Calculated properties

ωB97M-V//ωB97X-D3(BJ) gives the reactant complex of the gas-phase ligand exchange SiH(CH3)2(N(CH3)2) + AlH3 → SiH2(CH3)(N(CH3)2) + AlH2(CH3) (spin-zero state) (remark: not checked against measurements) a ΔH_298 with respect to the isolated reactants of -125.1 kJ/mol.

r²SCAN-D4//ωB97X-D3(BJ) predicts that the product-side complex on the gas-phase ligand-exchange pathway from AlH(CH3)2 + SiF4 to AlH(CH3)F + SiF3CH3 (spin-zero state) (remark: not checked against measurements) has a ΔH_298 with respect to the isolated reactants of -115.0 kJ/mol.

PW6B95-D3(BJ)//ωB97X-D3(BJ) predicts that the product complex of the gas-phase abstraction Al(CH3CH(CH3)O)(CH3)2 + O → Al(CH3CH(CH3)O)(CH2)(CH3) + OH (multiplicity = 3) (remark: not checked against measurements) has a ΔH_298 with respect to the isolated reactants of -223.3 kJ/mol.

PW6B95-D3(BJ)//ωB97X-D3(BJ) predicts that an intermediate of the gas-phase ligand swap IrF6 + Al(N(CH3)2)3 → Ir(N(CH3)2)F5 + Al(N(CH3)2)2F (quartet, whose only reacting bonds are the old Al-N and the new Al-F) (remark: not checked against measurements; spin-contaminated; strong spin-orbit coupling is left out) has a ΔH_298 with respect to the isolated reactants of -449.2 kJ/mol.

PBE0-D3(BJ)//ωB97X-D3(BJ) gives the reactant complex of the gas-phase reaction Zr(N(CH3)2)4 + C6H5OH → Zr(OC6H5)(N(CH3)2)3 + HN(CH3)2 (singlet; second reactant: a molecular model of a phenolic hydroxyl; surface modeled: an oxidised carbon mask, or a resist) (remark: not checked against measurements) a ΔH_298 with respect to the isolated reactants of -46.2 kJ/mol.

r²SCAN-D4//ωB97X-D3(BJ) predicts that the product complex of the gas-phase ligand exchange RuHCl(CO)3 + SiH4 → RuH2(CO)3 + SiH3Cl (singlet) (remark: not checked against measurements) has a ΔH_298 with respect to the isolated reactants of -91.6 kJ/mol.

PBE0-D3(BJ)//ωB97X-D3(BJ) predicts that the reactant complex of the gas-phase insertion Pt(MeCp)(CH3)3 + GeH2 → Pt(GeH2CH3)(MeCp)(CH3)2 (spin-zero state) (remark: not checked against measurements) has a ΔH_298 with respect to the isolated reactants of -132.8 kJ/mol.

ωB97M-V//ωB97X-D3(BJ) predicts that the gas-phase adduct of AlH(CH3)2 with H2O2 preceding protonolysis to AlH(CH3)(OOH) and CH4 (spin-zero state) (remark: not checked against measurements) has a ΔH_298 with respect to the isolated reactants of -74.1 kJ/mol.

PW6B95-D3(BJ)//ωB97X-D3(BJ) gives the reactant complex of the gas-phase protolysis Ir(acac)3 + CH3OH → Ir(CH3O)(acac)2 + Hacac (singlet; Hacac: acetylacetone (enol), acac: acetylacetonate) (remark: not checked against measurements) a ΔH_298 with respect to the isolated reactants of -33.7 kJ/mol.

ωB97M-V//ωB97X-D3(BJ) gives the gas-phase adduct of RhCl(PF3)2 with H2O2 preceding protonolysis to Rh(OOH)(PF3)2 and HCl (spin-zero state) (remark: not checked against measurements) a ΔH_298 with respect to the isolated reactants of -102.6 kJ/mol.

PW6B95-D3(BJ)//ωB97X-D3(BJ) predicts that the reactant complex of the gas-phase ligand exchange SiF3CH3 + Al(CH3)3 → SiF2(CH3)2 + Al(CH3)2F (singlet) (remark: not checked against measurements) has a ΔH_298 with respect to the isolated reactants of -28.3 kJ/mol.

PBE0-D3(BJ)//ωB97X-D3(BJ) predicts that the product complex of the gas-phase silylation Ta((CH3)3CN)(N(CH3)2)3 + SiH2Cl2 → Ta((CH3)3CN)(N(CH3)2)2(SiHCl2) + HN(CH3)2 (spin-zero state) (remark: not checked against measurements) has a ΔH_298 with respect to the isolated reactants of -38.5 kJ/mol.

PBE0-D3(BJ)//ωB97X-D3(BJ) gives the reactant complex of the gas-phase oxidative addition Cu(hfac) + HCl → CuH(hfac)Cl (singlet; hfac: hexafluoroacetylacetonate) (remark: not checked against measurements) a ΔH_298 with respect to the isolated reactants of -62.4 kJ/mol.

ωB97M-V//ωB97X-D3(BJ) gives the reactant complex of the gas-phase ligand exchange Pt(CH2CHCH2)2 + Si2H6 → PtH(CH2CHCH2) + CH2CHCH2SiH2SiH3 (singlet) (remark: not checked against measurements) a ΔH_298 with respect to the isolated reactants of -46.1 kJ/mol.

PW6B95-D3(BJ)//ωB97X-D3(BJ) gives the reactant-complex minimum on the gas-phase potential energy surface for the protolysis GaF3 + CH3CH(CH3)OH → Ga(CH3CH(CH3)O)F2 + HF (spin-zero state) (remark: not checked against measurements) a ΔH_298 with respect to the isolated reactants of -130.3 kJ/mol.

r²SCAN-D4//ωB97X-D3(BJ) gives the reactant complex of the gas-phase protolysis SiCl(CH3)2(N(CH3)2) + HCl → SiCl2(CH3)(N(CH3)2) + CH4 (singlet) (remark: not checked against measurements) a ΔH_298 with respect to the isolated reactants of -48.2 kJ/mol.

PBE0-D3(BJ)//ωB97X-D3(BJ) predicts that the reactant complex of the gas-phase protolysis Ti(NH2)Cl3 + NH3 → Ti(NH2)2Cl2 + HCl (singlet) (remark: not checked against measurements) has a ΔH_298 with respect to the isolated reactants of -64.5 kJ/mol.